DFT results

When cotunnite-type barium bromide chloride is calculated with r²SCAN+rVV10, the heat capacity per unit mass at constant volume and 298 K is 0.289 J g⁻¹ K⁻¹.

We ran r²SCAN+rVV10 on tetragonal Cd2STe (P-4m2) and found that its heat capacity per unit mass at constant volume and 298 K is 0.248 J g⁻¹ K⁻¹.

When monoclinic AlLa2N3 (C2/c) is calculated with r²SCAN, the heat capacity per unit mass at constant volume and 298 K is 0.341 J g⁻¹ K⁻¹.

We ran r²SCAN+rVV10 on BiGaAl2S6 (C2/c) and found that its heat capacity per unit mass at constant volume and 298 K is 0.417 J g⁻¹ K⁻¹.

When Mg2SnGeP4 (I-4) is calculated with r²SCAN, the heat capacity per unit mass at constant volume and 298 K is 0.481 J g⁻¹ K⁻¹.

We ran r²SCAN on ZnGeF6 (R-3) and found that its heat capacity per unit mass at constant volume and 298 K is 0.638 J g⁻¹ K⁻¹.

When Na8SnSb4 (Fd-3m) is calculated with r²SCAN+rVV10, the heat capacity per unit mass at constant volume and 298 K is 0.398 J g⁻¹ K⁻¹.

We ran r²SCAN on SrZrSi3O9 (P-6c2) and found that its heat capacity per unit mass at constant volume and 298 K is 0.565 J g⁻¹ K⁻¹.

We ran r²SCAN on orthorhombic Ca3Cu2O5 (Immm) and found that its heat capacity per unit mass at constant volume and 298 K is 0.631 J g⁻¹ K⁻¹.

We ran r²SCAN+U on NiTi2O2(PO4)2 (P21/c) and found that its heat capacity per unit mass at constant volume and 298 K is 0.656 J g⁻¹ K⁻¹.

We ran r²SCAN on monoclinic gadolinium oxyorthosilicate (C2/c) and found that its heat capacity per unit mass at constant volume and 298 K is 0.347 J g⁻¹ K⁻¹.

When orthorhombic HgTe2Zn (Pna21) is calculated with r²SCAN+rVV10, the heat capacity per unit mass at constant volume and 298 K is 0.186 J g⁻¹ K⁻¹.

When trigonal Pd3S8V2 (P-3m1) is calculated with r²SCAN+rVV10, the heat capacity per unit mass at constant volume and 298 K is 0.415 J g⁻¹ K⁻¹.

When rhombohedral chromium tribromide is calculated with r²SCAN+U+rVV10, the heat capacity per unit mass at constant volume and 298 K is 0.323 J g⁻¹ K⁻¹.

We ran r²SCAN on rhombohedral F6PdPt (R-3) and found that its heat capacity per unit mass at constant volume and 298 K is 0.395 J g⁻¹ K⁻¹.

We ran r²SCAN on fergusonite lutetium niobate and found that its heat capacity per unit mass at constant volume and 298 K is 0.341 J g⁻¹ K⁻¹.

When orthorhombic Al2CaN4Si (Pmn21) is calculated with r²SCAN, the heat capacity per unit mass at constant volume and 298 K is 0.706 J g⁻¹ K⁻¹.

We ran r²SCAN on SrAl2Ge2O8 (P-3) and found that its heat capacity per unit mass at constant volume and 298 K is 0.546 J g⁻¹ K⁻¹.

We ran r²SCAN on orthorhombic magnesium selenate (Pnma) and found that its heat capacity per unit mass at constant volume and 298 K is 0.634 J g⁻¹ K⁻¹.

We ran r²SCAN on ScInO3 (P63/mmc) and found that its heat capacity per unit mass at constant volume and 298 K is 0.468 J g⁻¹ K⁻¹.

When monoclinic BiS3Y (P21/m) is calculated with r²SCAN+rVV10, the heat capacity per unit mass at constant volume and 298 K is 0.295 J g⁻¹ K⁻¹.

When monoclinic CuO6PtW (Pc) is calculated with r²SCAN, the heat capacity per unit mass at constant volume and 298 K is 0.309 J g⁻¹ K⁻¹.

We ran r²SCAN+rVV10 on SrTe2F10 (C2/c) and found that its heat capacity per unit mass at constant volume and 298 K is 0.516 J g⁻¹ K⁻¹.

When tetragonal CrF6KRb2 (I4/m) is calculated with r²SCAN+U, the heat capacity per unit mass at constant volume and 298 K is 0.584 J g⁻¹ K⁻¹.